Computed values

[r2SCAN molecular dynamics] hydroxylated α-cristobalite SiO2(101) (4.9 OH/nm², as single silanols) with 3.7 HF/nm² added, recoil ejection of HF from the surface, kick along the outward normal to the group HF as a whole, which has no covalent bonds to the surface and whose F lies 0.45 Å below the highest atom, 1.63 nm² cell at 0 K, one trajectory after a recoil of 1.359 eV, the departing fragment being the kicked atoms with any ligands that hung on them, less any that have broken away (remark: may be off, as the trajectory didn't conserve energy well): restoring force on the departing fragment at 14.8 fs = 0.11 eV/Å, restoring force on the departing fragment at 28.3 fs = 0.16 eV/Å, restoring force on the departing fragment at 43.3 fs = 0.42 eV/Å, restoring force on the departing fragment at 59.8 fs = 0.46 eV/Å, restoring force on the departing fragment at 79.3 fs = 0.51 eV/Å, restoring force on the departing fragment at 101.8 fs = 0.41 eV/Å
[r2SCAN molecular dynamics] monoclinic HfO2(001) fluorinated with 7.6 bridging F per nm², then with O replaced by 2 F at a density of 0.9 per nm², recoil ejection of HfF from the surface, single trajectory, 16.03 eV kick to the whole HfF group along the outward normal (3 Hf-O and 3 Hf-F surface bonds, Hf 1.70 Å below the topmost atom), 1.06 nm² cell at 0 K, fragment taken as the kicked atoms with the ligands they carried, less any lost on the way (remark: may be off, as the trajectory didn't conserve energy well): restoring force on the departing fragment at 341.86 fs = -0.73 eV/Å, restoring force on the departing fragment at 380.86 fs = -0.25 eV/Å